Simulation summary

PBE+D3(BJ) gives hexagonal rubidium carbide (RbC8) in P6/mmm (-3% biaxial strain parallel to (0001)) (remark: doubtful) a density of states within about 0.2 eV of the Fermi level of 0.195 states/eV per atom.
DFT-PBEsol gives a 2D slab of MoTeSe (remark: doubtful) a density of states within about 0.2 eV of the Fermi level of 0.341 states/eV per atom.
RPBE predicts that Al2B2N3Sb in P3m1 (at 5 GPa) has a density of states within about 0.2 eV of the Fermi level of 0.181 states/eV per atom.
DFT-PBEsol gives tetragonal lead ruthenium zirconium oxide (Pb2RuZrO6) in I4/m a density of states within about 0.2 eV of the Fermi level of 0.297 states/eV per atom, a spin polarisation near the Fermi level of -83.33 % and a largest spin moment on one atom of 1.353 μB.
DFT-PBE gives orthorhombic BiSbN2Cl2 in Cmmm (pressurized to 4.5 GPa) a density of states within about 0.2 eV of the Fermi level of 0.243 states/eV per atom.
DFT-PBEsol gives orthorhombic intermetallic VCoAg in Imm2 (remark: doubtful) a density of states within about 0.2 eV of the Fermi level of 1.018 states/eV per atom and a mean Fermi velocity of 1.791 10⁵ m/s.
DFT-PBE gives monoclinic molybdenum cobalt sulfide (Mo2CoS4) in C2/m (+2% biaxial strain parallel to (010)) a density of states within about 0.2 eV of the Fermi level of 0.477 states/eV per atom, an energy relative to the unstrained cell of 8.427 meV/atom and a mean in-plane stress, positive in tension of 4.331 GPa.
DFT-r2SCAN gives cubic Sr2OsGeO6 in Fm-3m a density of states within about 0.2 eV of the Fermi level of 0.339 states/eV per atom, a spin polarisation near the Fermi level of -98.13 % and a largest spin moment on one atom of 1.419 μB.
PBEsol+SOC predicts that Au3In in Pm-3m has a density of states within about 0.2 eV of the Fermi level of 0.321 states/eV per atom.
PW91 gives trigonal WPbS2Se2 in P3m1 a density of states within about 0.2 eV of the Fermi level of 0.596 states/eV per atom.
DFT-r2SCAN predicts that LaAgSb2 in P4/nmm (+2.4% biaxial strain in the (100) plane) has a density of states within about 0.2 eV of the Fermi level of 0.189 states/eV per atom and a mean in-plane stress, positive in tension of 2.450 GPa.
DFT-PBE predicts that Au in Fm-3m has a density of states within about 0.2 eV of the Fermi level of 0.285 states/eV per atom, a mean Fermi velocity of 13.37 10⁵ m/s, a Drude plasma energy (mean over directions) of 8.908 eV and a resistivity times mean free path, ρλ (mean over directions) of 8.432 10⁻¹⁶ Ω m². Measurements on Au (Fm-3m) find a plasma energy of 8.6 eV (Drude fit to optical data).
DFT-PBE gives monoclinic titanium platinum cobalt silicide (TiPt2CoSi4) in Pm (ε_[010] = +0.75%, uniaxial) a density of states within about 0.2 eV of the Fermi level of 0.378 states/eV per atom, an energy relative to the unstrained cell of 0.227 meV/atom and a uniaxial stress, positive in tension of 0.939 GPa.
DFT (LDA) predicts that tetragonal SrGaSO2 in P4/mmm (using the SrFeSO2 cell parameters) has a density of states within about 0.2 eV of the Fermi level of 0.895 states/eV per atom.
DFT-r2SCAN predicts that Ni2Ge in P63/mmc (at 6 GPa) has a density of states within about 0.2 eV of the Fermi level of 0.560 states/eV per atom.
AM05 predicts that trigonal hafnium niobium platinum selenide (HfNbPtSe6) in P3m1 has a density of states within about 0.2 eV of the Fermi level of 0.346 states/eV per atom.
WC gives a sheet of Ge a density of states within about 0.2 eV of the Fermi level of 0.192 states/eV per atom.
DFT-PBE predicts that La2TiFeO6 in R-3 (-1% biaxial strain in the (0001) plane) has a density of states within about 0.2 eV of the Fermi level of 0.334 states/eV per atom, a spin polarisation near the Fermi level of -100 % and a largest spin moment on one atom of 3.373 μB.
optB88-vdW predicts that orthorhombic zirconium niobium silicide (ZrNbSi2) in Immm has a density of states within about 0.2 eV of the Fermi level of 0.452 states/eV per atom and a mean Fermi velocity of 6.056 10⁵ m/s.
DFT-PBEsol predicts that hexagonal tantalum arsenide (TaAs) in P63/mmc has a density of states within about 0.2 eV of the Fermi level of 0.286 states/eV per atom, a shear modulus (Hill average) of 111.2 GPa, a Young's modulus (Hill average) of 278.5 GPa, an energy relative to the I41md structure of 80.10 meV/atom, a Poisson's ratio (Hill average) of 0.253 and a longitudinal speed of sound in a polycrystal of 5.181 km/s.
rev-vdW-DF2 predicts that trigonal ScTaSe2Te2 in P3m1 (ε_[11-20] = -2%, uniaxial) (remark: doubtful: the k-mesh, or the interpolation on it, may be too coarse) has a density of states within about 0.2 eV of the Fermi level of 0.637 states/eV per atom.
DFT-PBEsol predicts that orthorhombic Ge2ZrNbO6 in Pmm2 has a density of states within about 0.2 eV of the Fermi level of 0.217 states/eV per atom.
DFT-PBEsol gives WMoN2 in Pmm2 (-3.6% uniaxial strain along [001]) a density of states within about 0.2 eV of the Fermi level of 0.499 states/eV per atom, a mean Fermi velocity of 5.679 10⁵ m/s, an energy relative to the unstrained cell of 23.21 meV/atom and a uniaxial stress, positive in tension of -20.72 GPa.
DFT-PBEsol predicts that A15 Nb3Pt in Pm-3n (-1.5% biaxial strain parallel to (111)) has a density of states within about 0.2 eV of the Fermi level of 1.174 states/eV per atom, an energy relative to the unstrained cell of 6.877 meV/atom and a mean in-plane stress, positive in tension of -4.400 GPa.
DFT-PBE predicts that Co2NiSn2S2 in C2/m (-1.5% biaxial strain in the (001) plane) has a density of states within about 0.2 eV of the Fermi level of 0.649 states/eV per atom, a spin polarisation near the Fermi level of 2.89 %, a largest spin moment on one atom of 0.496 μB, an energy relative to the unstrained cell of 3.793 meV/atom and a mean in-plane stress, positive in tension of -2.182 GPa.
DFT-r2SCAN gives orthorhombic Pd2GeSi in Pmn21 a density of states within about 0.2 eV of the Fermi level of 0.235 states/eV per atom.
DFT-PBEsol predicts that A15 Nb3Pb in Pm-3n (remark: doubtful: the average over energy may be far from the value at the Fermi level itself, and can even change the other way) has a density of states within about 0.2 eV of the Fermi level of 1.369 states/eV per atom.
DFT-r2SCAN predicts that rhombohedral intermetallic PbSn in R-3m has a density of states within about 0.2 eV of the Fermi level of 0.501 states/eV per atom and a mean Fermi velocity of 13.62 10⁵ m/s.
DFT-PBE predicts that tetragonal intermetallic Ni3Al2 in P4/mmm (+2.25% biaxial strain parallel to (001)) has a density of states within about 0.2 eV of the Fermi level of 0.717 states/eV per atom and a spin polarisation near the Fermi level of -11.48 %.
DFT-r2SCAN predicts that rhombohedral SnGe5Si2 in R3m (-1.5% biaxial strain parallel to (0001)) has a density of states within about 0.2 eV of the Fermi level of 0.047 states/eV per atom.
PW91 gives trigonal tantalum tungsten molybdenum carbide (TaW2Mo2C5) in P3m1 a density of states within about 0.2 eV of the Fermi level of 0.287 states/eV per atom.
DFT-PBEsol gives hexagonal SiC in P63/mmc a density of states within about 0.2 eV of the Fermi level of 0.125 states/eV per atom and an energy relative to the R3m structure of 707.7 meV/atom.